{"compound": "ScAgSn", "space_group": "No. 186", "system": "(10-10)-oriented surface, film 7.9 angstroms in thickness", "method": "HSE06 hybrid DFT", "electronic DOS in a window of about ±0.2 eV centered on the Fermi energy [states/eV per atom]": 0.384}
{"compound": "Sn2Si5Ge7", "space_group": "No. 1", "system": "P_Ge defect (site 2 of 7), 1 of 14 replaced", "method": "r2SCAN meta-GGA", "remark": "doubtful", "substitution energy [eV]": 0.31}
{"compound": "gold", "space_group": "No. 166", "system": "(0001)-oriented surface, film 7.1 angstroms in thickness", "method": "r2SCAN meta-GGA", "remark": "doubtful", "workfunction [eV]": 5.22, "expt.": "Au (Fm-3m): work function 4.9 eV (293 K, typical value)"}
{"compound": "MgNi4Sb", "space_group": "No. 216", "method": "MS-B86bl", "electronic DOS in a window of about ±0.4 eV centered on the Fermi energy [states/eV per atom]": 0.918}
{"compound": "Zr7As4", "space_group": "No. 2", "system": "V_Zr× defect (site 3 of 8), simulation box of 44 atoms", "method": "r2SCAN meta-GGA", "mean outward relaxation of the nearest neighbours around the defect [angstrom]": 0.020, "displacement d_max of the most displaced host atom [angstrom]": 0.103}
{"compound": "ordered Sn0.6Si0.4", "space_group": "No. 8", "system": "Al_Si defect (next to 1 Si and 3 Sn), 1 of 12 replaced", "method": "MVS", "electronic DOS in a window of about ±0.4 eV centered on the Fermi energy [states/eV per atom]": 0.133}
{"compound": "Cd5HgS3Te2Se", "space_group": "Cm", "method": "PET-OMAD-S (machine-learned potential)", "G_H [GPa]": 15.07, "Young's modulus (Voigt–Reuss–Hill average) [GPa]": 41.07, "frequency of the highest optical mode at Γ in the computed cell [cm-1]": 274.1, "mixing enthalpy with respect to Cm Cd5HgS3Te3 and Cm Cd5HgS3Se3 [meV/atom]": -3.948, "Poisson's ratio (Voigt–Reuss–Hill average)": 0.363, "polycrystalline longitudinal sound velocity [km s⁻¹]": 3.464}
{"compound": "Ta2Se", "space_group": "No. 129", "method": "HSE06 hybrid DFT", "electronic DOS in a window of about ±0.4 eV centered on the Fermi energy [states/eV per atom]": 0.494}